Computed values

Formula; System; Functional; Remark; Reverse activation barrier Ea(rev) [eV]
hydrogen-passivated silicon (110) surface outside the reaction site; reaction Ge2H6(g) → Ge2H5* + H* (dissociative adsorption) at two bonded surface atoms (bare Si and bare Si), in-plane supercell area 1.25 nm²; HSE06-D3(BJ)//r2SCAN+rVV10 with a CCSD(T) cluster correction; "r2SCAN+rVV10 missed its lab check on barriers; other bonds change too; the product isn't quite the equation's"; 1.45